Simulation summary

When the reaction [C4H7O]* + Mo(cht)(CO)3 → [C4H7O]Mo(cht)(CO)2* + CO (Mo(cht)(CO)3 = tricarbonyl(cycloheptatriene)molybdenum) at a full inhibitor layer of butanal (bound by butanal → C4H7O* + ½ H2; 4.0 per nm²) on bare W(110) surface (supercell area of 1.48 nm²) is calculated with r2SCAN+rVV10 (remark: not checked against measurements; a spectator ligand has slipped on or left its metal; an unconfirmed saddle; the top may be a constrained point on the way into the layer), the ΔE‡ relative to the separated reactants is 1.64 eV and the energy barrier with respect to the adsorbed state is 2.21 eV.

We ran ωB97M-V//r2SCAN+rVV10 on the reaction O-H* + Hf(MeCp)2Me2 → O-Hf(MeCp)Me2* + MeCpH (Hf(MeCp)2Me2 = dimethylbis(methylcyclopentadienyl)hafnium) at a full inhibitor layer of acetylacetone (enol) (bound by Hacac + OH* → C5H7O2* + H2O; 3.3 per nm²), less one molecule per cell, on OH-terminated amorphous HfO2 (6.7 OH nm⁻²) (supercell area of 1.19 nm²) (remark: not checked against measurements; from a constrained structure, not a true saddle; one patch of a glass that a learned potential made) and found that its ΔE‡ relative to the separated reactants is 3.31 eV, its energy barrier with respect to the adsorbed state is 4.13 eV and its ETS(inhibited) − ETS(uninhibited), each at its best site is 3.22 eV.

When the reaction Mo(PhEt)2 → C16H19Mo* + H* (by C-H scission, on the surface's metal atoms; Mo(PhEt)2 = bis(ethylbenzene)molybdenum) at a full inhibitor layer of butanal (bound by butanal → C4H7O* + ½ H2; 5.6 per nm²), less one molecule per cell, on clean TiN (100) facet (supercell area of 1.78 nm²) is calculated with optB88-vdW//r2SCAN+rVV10 (remark: not checked against measurements; from a constrained structure, not a true saddle), the ΔE‡ relative to the separated reactants is 1.38 eV.

We ran r2SCAN+rVV10 on the reaction Hf(NMe2)4 → C8H23HfN4* + H* (by C-H scission; Hf(NMe2)4 = tetrakis(dimethylamido)hafnium) at a full inhibitor layer of butylsilane (bound by SiH3(nBu) → SiC4H10* + H2; 6.3 per nm²), less one molecule per cell, on bare Ru(0001) surface (supercell area of 1.57 nm²) (remark: not checked against measurements; a surface atom is drawn up, over an unknown barrier; from a constrained structure, not a true saddle; the reference layer relaxed to a lower form) and found that its ΔE‡ relative to the separated reactants is 5.01 eV, its energy barrier with respect to the adsorbed state is 5.64 eV and its ETS(inhibited) − ETS(uninhibited), each at its best site is 8.58 eV.